Simulation summary

| compound | space group | system | functional | remark | result |
|---|---|---|---|---|---|
| rhombohedral Br6MgNa2Sn | R3 | - | r2SCAN+SOC | - | electron effective mass m* 0.95 m_0 |
| PbB2ZrS5O | P1 | - | DFT-LDA | - | electron effective mass m* 0.46 m_0 |
| orthorhombic AgAsSe | Pnma | - | PET-OMAD-S (machine-learned potential) | - | volume per atom 25 Å³/atom |
| CuGaI4 | I-4 | at 1.5 GPa | CHGNet 0.3.0+D3(BJ) (machine-learned potential) | without LO-TO splitting | highest-frequency Γ mode without LO–TO splitting 176 cm⁻¹ |
| hexagonal ILiO3 | P6_3 | +1.6% biaxial (0001) strain at constant perpendicular cell length | HSE06 hybrid DFT | - | calculated min. direct gap 5.289 eV |
| RaMgPH | P3m1 | - | r2SCAN+D3(BJ) | without LO-TO splitting | highest-frequency Γ mode without LO–TO splitting 1040 cm⁻¹ |
| orthorhombic Al5Si3 | Cmmm | - | PET-OMAD-S (machine-learned potential) | - | volume per atom 15 Å³/atom |
| rhombohedral Al3GaN4 | R3m | - | r2SCAN meta-GGA | without LO-TO splitting | highest-frequency Γ mode without LO–TO splitting 842 cm⁻¹ |
| monoclinic AlAs3Ga3Sb | Pm | - | rMS-RPBEl | - | ΔHf -0.3 eV/atom |
| trigonal Nb2ReS8Zr | P3m1 | (0001) biaxial strain, ε = -0.8% | vdW-DF | doubtful: a missing or small moment may come from starting with too little spin, or none | largest atomic spin magnetic moment 0.080 Bohr magnetons |
| tetragonal Al2As2InP | I-4m2 | - | DFT (PBEsol) | - | speed of sound (shear waves, polycrystal) 2.954 km s⁻¹; θD from the mean sound velocity 341.6 K |
| orthorhombic N3ScY2 | Immm | - | PET-OMat-S (machine-learned potential) | - | softest optical mode frequency at q = 0 (negative if unstable) -66.68 cm⁻¹ |
| rhombohedral La2Rh | R-3m | (0001) biaxial strain, ε = -2.4% | PET-MAD-S 1.6 (machine-learned potential) | - | strain energy per atom 8.595 meV/atom; mean in-plane normal stress in the tension-positive convention -1.721 GPa |
| orthorhombic Al2V | Cmmm | - | r2SCAN-L | - | volume per atom 14 Å³/atom |
| MgZn4Se2Te3 | I-4m2 | +2.4% uniaxial strain along [001] | DFT-LDA | - | calculated min. direct gap 0.873 eV |
| orthorhombic F4Fe | Cmmm | -0.75% uniaxial strain parallel to [100] | rVV10 | not the ground state | volume per atom 13 Å³/atom |